Calculated properties

trigonal BaMgO2 (#152) | PBEsol+D3 | volume 16.7 A^3/atom
tetragonal Cl2Cs (#139), uniaxial strain ε = -1% along [100] | MACE-MPA-0 (machine-learned potential) | volume 42.5 A^3/atom